First-principles data

Mg4ZnS3Se2 (Cm) | DFT (r2SCAN) | effective mass of electrons: 0.24 m_0
SnGeS2Se2 (P21/m), sheet, 4 layers | EV93 (remark: doubtful) | effective mass of electrons: 0.36 m_0
MnPt3O8 (R-3m) | rVV10 (remark: not the ground state) | effective mass of electrons: 1.20 m_0
ordered TlBr0.8I0.2 (C2/m) | DFT (r2SCAN) (remark: doubtful) | effective mass of electrons: 0.32 m_0
Ag4Hg2SiGeS8 (Pm) | MS0 | effective mass of electrons: 0.16 m_0
Ga3Al2NP4 (Cm) | DFT (r2SCAN) | effective mass of electrons: 0.19 m_0
PdSeICl (P-1) | r2SCAN+rVV10 | effective mass of electrons: 0.58 m_0
WMoO6 (Pm) | DFT (LDA) (remark: doubtful) | effective mass of electrons: 0.77 m_0